Computed values

formula & case & method & remark & Franck–Condon relaxation energy in charge state 0 after a vertical transition from charge state +1 [eV] & S_HR in charge state 0, from the geometry of charge state +1 \\
\hline
ferroelectric orthorhombic hafnia & F substituting for O, O site type: 3 × Hf at mean 2.10 Å, spin polarization 0 μB at q = +1 and 1 μB at q = 0 & r²SCAN & one charge is never the lowest (negative U); from an extrapolated curve; such values missed their lab check & 0.71 & 20 \\